DFT results

| formula | symmetry | functional | D(EF) [per eV per atom] |
|---|---|---|---|
| Y4PdGa | C2/c | r2SCAN meta-GGA | 0.93 |
| Ba2AgAu6Bi | C2/m | r2SCAN meta-GGA | 0.33 |
| Ca3Ag | Pnma | r2SCAN meta-GGA | 0.91 |
| Y4PtAg3 | P4/mmm | r2SCAN meta-GGA | 0.62 |